First-principles data

Within r2SCAN, cubic trimolybdenum silicide [Pm-3n] (Cr3Si-type structure, in tension along [110], other stresses relaxed) is found to have a Mo-Si bond length (most elongated bond of this type) under a tensile strain of 0% of 2.731 Å, a Mo-Si bond length (most elongated bond of this type) under a tensile strain of 1% of 2.756 Å, a Mo-Si bond length (most elongated bond of this type) under a tensile strain of 2.5% of 2.794 Å, a Mo-Si bond length (most elongated bond of this type) under a tensile strain of 5% of 2.858 Å, a Mo-Si bond length (most elongated bond of this type) under a tensile strain of 7.5% of 2.921 Å and a Mo-Si bond length (most elongated bond of this type) under a tensile strain of 10% of 2.986 Å.